Computed values

DFT-r2SCAN gives Nb₂IrAl₃ [No. 194] a basal-plane ρe-ph at room temperature of 63.93 μΩ·cm, a phonon-limited electrical resistivity ρc at room temperature of 31.24 μΩ·cm, a λ of 0.383 and a conduction-electron mean free path at room temperature of 4.698 nm.
DFT-r2SCAN predicts that CaZn₂SiAs [No. 107] has a density of states within about 0.2 eV of the Fermi energy of 0.307 states/eV per atom, a ħω_p (directional average) of 4.939 eV, a basal-plane Drude plasma energy ħω_p of 3.321 eV, an ωp ∥ c of 7.149 eV, an orientation-averaged ρλ product of 16.38 10⁻¹⁶ Ω m² and an ab-plane ρ × λ of 33.64 10⁻¹⁶ Ω m².
DFT-HSE06 gives SrPt₃P [No. 99] an E_form of -0.96 eV atom⁻¹.
DFT-PBEsol predicts that L12 Ni3Sn [Pm-3m] (+0.8% uniaxial strain along [001]) has a density of states within about 0.2 eV of the Fermi energy of 0.691 states/eV per atom, a Fermi-surface average of vF of 1.479 10⁵ m/s, an E_strained − E_unstrained of 0.429 meV atom⁻¹ and a uniaxial stress (tension positive) of 1.420 GPa.
DFT-PBEsol predicts that K₂CdThTeS₃ [No. 6] (remark: doubtful) has an electron band mass of 0.65 m_e.
DFT-PBEsol gives YZrPb [P4/nmm] an E_form of -0.49 eV atom⁻¹.
DFT-r2SCAN predicts that As₃O₄I [No. 123] has a volume per atom of 14.9 Å3/atom.
SevenNet-0 (machine-learned potential) gives ZrPt₂Cu [No. 139] an elastic modulus C44 of 47.91 GPa, a ν (Hill average) of 0.413, a vL (polycrystal) of 4.243 km/s, a S-wave velocity of the polycrystalline material of 1.635 km/s and a θD from the mean sound velocity of 218.4 K.
SCAN predicts that PtPd₃ [No. 187] has an E_form of 0.00 eV atom⁻¹.
PET-OMAD-S (machine-learned potential) predicts that ordered Zr₀.₂Ti₀.₈C [No. 87] has an arithmetic mean of the Voigt and Reuss shear moduli of 149.0 GPa, an isotropic Young's modulus in the Voigt–Reuss–Hill (VRH) scheme of 365.2 GPa, an elastic modulus C11 of 459.7 GPa, an elastic modulus C12 of 116.5 GPa, an elastic modulus C13 of 92.63 GPa and an elastic modulus C33 of 474.0 GPa.
DFT-r2SCAN gives In2LuAlS6 [R3] a static relative permittivity of 17.8.
r²SCAN+D3(BJ)-ATM predicts that Cs3Rb3H3BrCl2 [Cm] has a static relative permittivity of 6.3.